Computed values

We ran optB88-vdW on monoclinic Hf<sub>3</sub>Ni<sub>2</sub>Si<sub>4</sub> (C2/m) and found that its electronic DOS in a window of about ±0.4 eV centered on the Fermi energy is 0.370 states/eV per atom.
We ran DFT-PBEsol on a neutral vacancy on the Zr sublattice (V<sub>Zr</sub>) (14-fold site) in orthorhombic Zr<sub>5</sub>Al<sub>2</sub>Sn (Fmmm) (32-site supercell) and found that its electronic DOS in a window of about ±0.4 eV centered on the Fermi energy is 1.080 states/eV per atom.
We ran DFT-r2SCAN on a neutral Cu-on-Sn antisite in Ag2CuSn (P4/mmm) (32-atom cell) and found that its electronic DOS in a window of about ±0.4 eV centered on the Fermi energy is 0.274 states/eV per atom.
When a neutral Al antisite on the Ir site (Al<sub>Ir</sub>) in tetragonal Ti<sub>2</sub>IrNiCu<sub>2</sub>Al<sub>2</sub> (P-4m2) (32-site supercell) is calculated with TM, the electronic DOS in a window of about ±0.4 eV centered on the Fermi energy is 0.491 states/eV per atom.
When a Pb-for-Si substitution (Pb<sub>Si</sub>) in tetragonal YRe<sub>4</sub>Si<sub>2</sub> (P4<sub>2</sub>/mnm) (site fraction 1/8) is calculated with r²SCAN+SOC, the electronic DOS in a window of about ±0.4 eV centered on the Fermi energy is 0.442 states/eV per atom.
When a neutral Pd vacancy (site 3 of 5) in Pd7Ag5 (Pmm2) (36-atom cell) is calculated with DFT-r2SCAN, the electronic DOS in a window of about ±0.4 eV centered on the Fermi energy is 0.783 states/eV per atom.
When N substituting for C (site 4 of 4) in Ti2TaNbC4 (Pmm2) (1 in 16) is calculated with r²SCAN+SOC, the electronic DOS in a window of about ±0.4 eV centered on the Fermi energy is 0.284 states/eV per atom.
When a neutral Te-on-Pd antisite (site 3 of 5) in CrPd14Te (P4/mmm) (32-atom cell) is calculated with DFT-r2SCAN, the electronic DOS in a window of about ±0.4 eV centered on the Fermi energy is 1.008 states/eV per atom, the spin polarisation of the electronic states near the Fermi level is 18.02 % and the maximum local spin moment is 3.523 Bohr magnetons.
We ran DFT-PBEsol on an Ag-for-Al substitution (Ag<sub>Al</sub>) in MoSi2-type Au<sub>2</sub>Al (I4/mmm) (site fraction 1/9) and found that its electronic DOS in a window of about ±0.4 eV centered on the Fermi energy is 0.250 states/eV per atom.
When an Ag-for-Mg substitution (Ag<sub>Mg</sub>) in tetragonal SrMg<sub>2</sub>PtGe (I4mm) (site fraction 1/10) is calculated with optPBE-vdW, the electronic DOS in a window of about ±0.4 eV centered on the Fermi energy is 0.470 states/eV per atom.
We ran vdW-DF2 on a neutral vacancy on the In sublattice (V<sub>In</sub>) (next to 3 N) in orthorhombic In<sub>5</sub>N<sub>2</sub>PAs<sub>2</sub> (Imm2) (30-site supercell) and found that its electronic DOS in a window of about ±0.4 eV centered on the Fermi energy is 0.346 states/eV per atom.
We ran DFT-PBEsol on a P-for-N substitution (P<sub>N</sub>) in cubic W<sub>3</sub>Ni<sub>2</sub>N (P4<sub>1</sub>32) (site fraction 1/4) and found that its electronic DOS in a window of about ±0.4 eV centered on the Fermi energy is 0.609 states/eV per atom.
We ran DFT-r2SCAN on Ni substituting for Co in TaNbRu5Co (P4/mmm) (1 in 4) and found that its electronic DOS in a window of about ±0.4 eV centered on the Fermi energy is 1.038 states/eV per atom.
When Br substituting for S in WSTe (F-43m) (1 in 16) is calculated with HSE12s (remark: doubtful: the cells may differ in a second way, such as a distortion that only some of them made, so their differences needn't come from the stated change), the electronic DOS in a window of about ±0.4 eV centered on the Fermi energy is 0.459 states/eV per atom.
We ran DFT (LDA) on rhombohedral ordered Ge<sub>0.0625</sub>Si<sub>0.9375</sub> (R3) (remark: doubtful) and found that its electronic DOS in a window of about ±0.4 eV centered on the Fermi energy is 0.169 states/eV per atom.
We ran HSE12s on tetragonal Ti<sub>2</sub>MnIr<sub>2</sub>CuGa<sub>2</sub> (P-4m2) and found that its electronic DOS in a window of about ±0.4 eV centered on the Fermi energy is 0.252 states/eV per atom.
We ran HSE03 on a Te-for-As substitution (Te<sub>As</sub>) (4-fold site) in orthorhombic Ca<sub>2</sub>AgCu<sub>4</sub>As<sub>3</sub> (C222) (site fraction 1/9) and found that its electronic DOS in a window of about ±0.4 eV centered on the Fermi energy is 0.241 states/eV per atom.
We ran DFT-PBEsol on Zr substituting for Hf in Hf2InN (P63/mmc) (1 in 16) and found that its electronic DOS in a window of about ±0.4 eV centered on the Fermi energy is 0.346 states/eV per atom.
We ran DFT-PBEsol on Sc3Hf2ZrN6 (C2/m) and found that its electronic DOS in a window of about ±0.4 eV centered on the Fermi energy is 0.231 states/eV per atom.
When Ge substituting for C (site 1 of 3) in Zr6C5 (C2/m) (1 in 15) is calculated with r²SCAN+SOC, the electronic DOS in a window of about ±0.4 eV centered on the Fermi energy is 0.268 states/eV per atom.
When a Cu-for-Co substitution (Cu<sub>Co</sub>) (site 3 of 3) in monoclinic FeCo<sub>3</sub>B<sub>4</sub> (Pm) (doped with 16.7% copper) is calculated with DFT-r2SCAN, the electronic DOS in a window of about ±0.4 eV centered on the Fermi energy is 0.366 states/eV per atom, the spin polarisation of the electronic states near the Fermi level is -7.86 %, the net magnetic moment of the simulation cell (spin only) is 1.909 Bohr magnetons and the maximum local spin moment is 1.537 Bohr magnetons.
We ran optB88-vdW on a neutral Y antisite on the Ca site (Y<sub>Ca</sub>) in rhombohedral CaY<sub>2</sub>Al<sub>9</sub> (R-3m) (48-site supercell) and found that its electronic DOS in a window of about ±0.4 eV centered on the Fermi energy is 0.474 states/eV per atom.
When a Sc-for-Ga substitution (Sc<sub>Ga</sub>) in MAX-phase V<sub>2</sub>GaC (site fraction 1/8) is calculated with DFT-PBEsol, the electronic DOS in a window of about ±0.4 eV centered on the Fermi energy is 0.600 states/eV per atom.
We ran DFT-HSE06 on Co substituting for Ni (next to 1 Ti and 7 Zn) in TiNi3Zn2 (P-3m1) (16.7% Co) and found that its electronic DOS in a window of about ±0.4 eV centered on the Fermi energy is 0.533 states/eV per atom.